Calculated properties

formula, system, functional, remark, quadrupole coupling C_Q of ¹⁷O [MHz]
amorphous InGaZnO4 of low density (4.75 g/cm³), "O atom (bonded to 2 In and 1 Ga; to 2 In, 1 Ga and 1 Zn without the defect; 3.18 Å from the defect) at an O vacancy holding two H (charge 0; as two H on metals; the missing O was bonded to 1 In and 3 Zn; nearest metals Zn at 1.9 Å, In at 2.0 Å, Zn at 2.1 Å, Zn at 2.9 Å and Zn at 3.1 Å)", LAK on r²SCAN geometries, such values missed their lab check; a learned potential made the glass, 4.54